aluminium nitride (AlN), Zr_Al–N_i center, charge -1, spin 1/2, about C1 symmetry, nucleus: Al with 4 N at 1.78 to 1.92 Å, 1.78 Å from the atom with the most spin | r²SCAN on HSE06 geometries (remark: this charge is never the stable one; the isotropic part lacks core polarization) | ²⁷Al isotropic hyperfine coupling constant -11.6 MHz | ²⁷Al dipolar hyperfine coupling b (A∥ = a_iso + 2b) 1.16 MHz